Task: estimate the harmonic transition-state theory on r2SCAN+rVV10//rev-vdW-DF2 result for the reaction Ir(C2H4)2(acac)* → Ir(C2H4)2* + acac* on Ir(211) precovered with 4.4 Al per nm² (1.82 nm² cell, acac: acetylacetonate) (remark: the same calculation in rev-vdW-DF2 missed its lab check on clean surfaces' barriers; an adsorbed state may be short-lived; the barrier may be far too high, as the path may not begin at the reactant's lowest pose; no saddle was found on the path; may be too fast, as any rise to the separated fragments isn't counted).
Answer: lg(k_fwd/s⁻¹) at 200 °C 9.5, lg(k_fwd/s⁻¹) at 300 °C 10.6 and lg(k_fwd/s⁻¹) at 400 °C 11.4

Q: What does harmonic transition-state theory on optB88-vdW//rev-vdW-DF2 give for the reaction Rh(MeCp)(chd)* → Rh(MeCp)* + chd* on Rh(211) (chd: 1,3-cyclohexadiene) (remark: the same calculation in rev-vdW-DF2 missed its lab check on barriers; an adsorbate's ring lies on the surface, and has nearly left its metal; DFT didn't follow the whole path)?
A: The lg(k_fwd/s⁻¹) at 200 °C is 12.3, the lg(k_fwd/s⁻¹) at 300 °C is 12.4, the lg(k_fwd/s⁻¹) at 400 °C is 12.5 and the log10(k_rev/s⁻¹) at 300 °C, per site at unit coverages is -6.8.